Computed values

## Ni3GaSi2 [P6/mmm]
RPA@r2SCAN results
formation energy from the elements: -0.4 eV atom⁻¹

## ZrTiSi2 [Pmn21]
DFT-PBEsol results
formation energy from the elements: -0.9 eV atom⁻¹

## full-Heusler FeCo2Sn
DFT-PBEsol results
formation energy from the elements: 0.0 eV atom⁻¹

## In2Al2AsSb3 [Pmm2]
hybrid DFT (HSE06) results
formation energy from the elements: -0.3 eV atom⁻¹

## BaZn2SiGe [Imm2]
vdW-DF-C09 results
remark: doubtful: it includes the strain energy of another functional's geometry
formation energy from the elements: -0.3 eV atom⁻¹

## Ag4In [C2/m]
DFT-PBEsol results
formation energy from the elements: -0.1 eV atom⁻¹

## Zr3S3Se2Te [Cm]
DFT (LDA) results
remark: doubtful: it includes the strain energy of another functional's geometry
formation energy from the elements: -1.5 eV atom⁻¹

## MgCdZn3S5 [R3m]
PET-MAD-S 1.6 (machine-learned potential) results
formation energy from the elements: -1.1 eV atom⁻¹

## SrHg2As2 [R-3m]
DFT-PBEsol results
formation energy from the elements: -0.3 eV atom⁻¹

## Sc6Bi2PS3 [C2/m]
DFT-PBEsol results
formation energy from the elements: -1.4 eV atom⁻¹

## NaAlTe2 [I4/mcm]
SCAN+rVV10 results
formation energy from the elements: -0.8 eV atom⁻¹

## CdAsS2Br [C2/m]
DFT (LDA) results
formation energy from the elements: -0.6 eV atom⁻¹

## Hf2TiAl [P4/mmm]
SCAN results
formation energy from the elements: -0.3 eV atom⁻¹

## Sn3Pb2S2Se3 [Imm2]
DFT (r2SCAN) results
formation energy from the elements: -0.5 eV atom⁻¹

## LiNbO3-type ZnGeO3 [R3c]
DFT (r2SCAN) results
formation energy from the elements: -1.7 eV atom⁻¹

## TiTaMoIr [F-43m]
hybrid DFT (HSE06) results
remark: doubtful: it includes the strain energy of another functional's geometry
formation energy from the elements: -0.7 eV atom⁻¹

## V2ZnN [R-3m]
vdW-DF-C09 results
formation energy from the elements: -0.9 eV atom⁻¹

## Ta2Mo3N5 [P-6m2]
optPBE-vdW results
formation energy from the elements: -0.7 eV atom⁻¹

## Sc3PtGa5 [P-62m]
DFT (r2SCAN) results
formation energy from the elements: -0.9 eV atom⁻¹

## Rb3LaCl6 [R-3]
r2SCAN+D3(BJ)-ATM results
formation energy from the elements: -2.5 eV atom⁻¹

## thallium indium ditelluride [I-4m2]
DFT-PBEsol results
formation energy from the elements: -0.2 eV atom⁻¹

## Al5Sb3O3 [Pmm2]
SOGGA results
formation energy from the elements: -1.0 eV atom⁻¹

## Sc2CSe [P63/mmc]
mBEEF results
formation energy from the elements: -1.3 eV atom⁻¹

## barium zinc oxysulfide [P63mc]
r2SCAN+D4 results
formation energy from the elements: -2.0 eV atom⁻¹